{"compound": "MgAl10N2O19", "space_group": "C2/m, no. 12", "system": "element: N", "method": "BSE on r2SCAN", "depth of the N K edge's first peak under the conduction band by the Bethe-Salpeter equation [eV]": 5.5, "linear dichroism of the N K edge [Mb]": 22.48}
{"compound": "Zn4Al13O22(NO2)2F", "space_group": "P-1, no. 2", "system": "element: N", "method": "BSE on r2SCAN", "depth of the N K edge's first peak under the conduction band by the Bethe-Salpeter equation [eV]": 6.4, "linear dichroism of the N K edge [Mb]": 22.61}